Simulation summary

Crystal; Symmetry; System; experiment; Method; Result
Mo3SSe5; No. 8; -0.75% biaxial strain parallel to (001); -; r2SCAN+D3(BJ); "lattice constant a 12.93 Å; lattice constant b 3.258 Å; lattice constant c 9.946 Å; density 6.666 g/cm³; mean distance to the nearest neighbour 2.479 Å; shortest distance from Mo to its first shell of neighbours 2.398 Å"
Pb3GeSe4; No. 6; ordered variant in Pm; -; r2SCAN+rVV10; "lattice constant a 7.036 Å; lattice constant b 4.038 Å; lattice constant c 8.728 Å; density 7.016 g/cm³; mean distance to the nearest neighbour 2.698 Å"
RuMn4Nb5; No. 123; -; -; DFT-PBEsol; "lattice constant a 3.045 Å; lattice constant c 15.29 Å; density 9.202 g/cm³; mean distance to the nearest neighbour 2.624 Å"
Zr4O2SbS; P-6m2; -; -; DFT-r2SCAN; "lattice constant a 3.469 Å; lattice constant c 12.46 Å; density 7.042 g/cm³; mean distance to the nearest neighbour 2.429 Å; shortest distance from Sb to its first shell of neighbours 2.962 Å; longest distance from Sb to its first shell of neighbours 2.962 Å"
Al3MnNi2Y3; No. 189; -; -; DFT-PBEsol; "lattice constant a 6.917 Å; lattice constant c 3.916 Å; density 5.321 g/cm³; mean distance to the nearest neighbour 2.692 Å; shortest distance from Mn to its first shell of neighbours 2.581 Å; longest distance from Mn to its first shell of neighbours 2.896 Å"
MnZrSrBaO6; No. 216; parallel spin configuration; -; DFT-PBEsol; "lattice constant a 7.949 Å; density 6.178 g/cm³; mean distance to the nearest neighbour 2.100 Å"
InGa3N3Sb; Cm; +1.2% biaxial strain in the (001) plane; -; DFT-r2SCAN; "lattice constant a 15.27 Å; lattice constant b 3.450 Å; lattice constant c 6.275 Å; density 5.361 g/cm³; mean distance to the nearest neighbour 2.025 Å; shortest distance from In to its first shell of neighbours 2.162 Å"
TaGa2PO8; No. 65; under 6 GPa pressure; -; DFT-r2SCAN; "lattice constant a 6.187 Å; lattice constant b 6.313 Å; lattice constant c 5.812 Å; density 7.013 g/cm³; mean distance to the nearest neighbour 1.804 Å; mean distance from the P site to its 6 nearest neighbours 1.719 Å"
Cu3N; Pm-3m; -; a = 3.807 Å (ReO3 type), density = 5.84 g/cm³ (298 K); DFT-r2SCAN; "lattice constant a 3.787 Å; density 6.258 g/cm³; mean distance to the nearest neighbour 1.893 Å; shortest distance from N to its first shell of neighbours 1.893 Å; longest distance from N to its first shell of neighbours 1.893 Å"
ordered Cd0.75Zn0.25S0.25Se0.75; No. 156; [1-100] axis strained uniaxially by +0.75%; -; DFT-HSE06; "lattice constant a 4.230 Å; lattice constant c 13.89 Å; density 5.212 g/cm³; mean distance to the nearest neighbour 2.561 Å; shortest distance from Cd to its first shell of neighbours 2.548 Å; longest distance from Cd to its first shell of neighbours 2.649 Å"
Ti2FeS4; No. 227; under 2 GPa pressure; Ti2FeS4 (heideite, C2/m) at ambient pressure: density = 3.95 g/cm³; DFT-PBEsol; "lattice constant a 9.799 Å; density 3.951 g/cm³; mean distance to the nearest neighbour 2.241 Å; shortest distance from Fe to its first shell of neighbours 2.168 Å; longest distance from Fe to its first shell of neighbours 2.169 Å; change in volume -1.895 %"
Ti6CuCo5; No. 65; -2% biaxial strain parallel to (100); -; DFT-PBEsol; "lattice constant a 4.262 Å; lattice constant b 12.26 Å; lattice constant c 5.820 Å; density 7.051 g/cm³; mean distance to the nearest neighbour 2.493 Å; shortest distance from Ti to its first shell of neighbours 2.480 Å"